monoclinic In₃Ag₈ [C2/m, monoclinic], (110) surface, 11.2 Å film by HISS -> workfunction 4.02 eV
FeCoPt4Ni2 [I4/mmm], (100) surface, 7.6 Å film by HSE (remark: doubtful) -> workfunction 4.69 eV
hexagonal NiZr₂AsP [P6₃/mmc, hexagonal], (112̄0) surface, 5.7 Å film by r²SCAN+rVV10 -> workfunction 4.17 eV
cubic Mn₂NbHf [Fm3̄m, cubic], (110) surface, 8.7 Å film by mBEEF -> workfunction 4.40 eV
monoclinic SnWS₂Se₂ [Cm, monoclinic], freestanding sheet, 3 layers by r²SCAN+SOC (remark: doubtful) -> workfunction 5.88 eV
tetragonal Bi₂Ti [I4/mcm, tetragonal], (101) surface, 8.9 Å film by optB86b-vdW -> workfunction 4.18 eV
tetragonal RhBa₂ [P4₂/mnm, tetragonal], (100) surface, 10.7 Å film by HSE -> workfunction 2.12 eV
tetragonal AuBa₂ [I4/mcm, tetragonal], (100) surface, 3.9 Å film by GGA-PBEsol (remark: doubtful) -> workfunction 2.16 eV
Y7Pd2S2, (010) film, about 15 Å thick (on the ordered crystal's own axes) by SG4 -> workfunction 3.62 eV
tetragonal Al₈Rh [I4/mmm, tetragonal], (101) surface, 10.7 Å film by r²SCAN -> workfunction 4.27 eV
orthorhombic Pt₂YSi [Pnma, orthorhombic], (100) surface, 10.9 Å film by BLYP -> workfunction 4.13 eV
cubic Zn₂Mo₃N [P4₁32, cubic], (001) surface, 5.0 Å film by vdW-DF-C09 -> workfunction 3.95 eV
monoclinic Ta₂FeS₆ [C2/m, monoclinic], freestanding sheet, 2 layers by SCAN+rVV10 (remark: doubtful) -> workfunction 5.58 eV
cubic SnNi₂Zr [Fm3̄m, cubic], (110) surface, 4.4 Å film by GGA-PBEsol -> workfunction 4.12 eV
GaPtCoTi, thin film exposing the (100) face, about 10 Å thick by BEEF-vdW -> workfunction 4.45 eV
trigonal Pd₂IrTe₆ [P3̄1m, trigonal], (101̄0) surface, 12.3 Å film by HISS -> workfunction 5.00 eV
tetragonal ScMg₄Se₅ [I4/mmm, tetragonal], (100) surface, 7.7 Å film by rev-vdW-DF2 (remark: doubtful) -> workfunction 3.74 eV
hexagonal Sn₃TiSr [P6₃/mmc, hexagonal], (112̄0) surface, 10.4 Å film by r²SCAN -> workfunction 4.14 eV
Co4Pt5Ni [P4/mmm], (110) surface, 7.5 Å film by r²SCAN -> workfunction 5.09 eV
tetragonal AgPt₄ [I4/m, tetragonal], (101) surface, 9.9 Å film by vdW-DF3-opt2 -> workfunction 5.45 eV
tetragonal ScSbSe [P4/nmm, tetragonal], (110) surface, 13.4 Å film by HISS (remark: doubtful) -> workfunction 3.86 eV
GeGaSbSe, In on the Ge site in a sheet, 1 in 9 by r²SCAN+D3(BJ)-ATM (remark: doubtful) -> workfunction 4.97 eV
trigonal In₂Cu₂AgNi [P3m1, trigonal], (112̄0) surface, 6.6 Å film by HSE (remark: doubtful: the cell's symmetry or starting geometry may have kept it from a lower structure) -> workfunction 4.27 eV
cubic dinickel boride (Ni₂B) [Fm3̄m, cubic], (311) surface, 8.7 Å film by vdW-DF2 -> workfunction 4.57 eV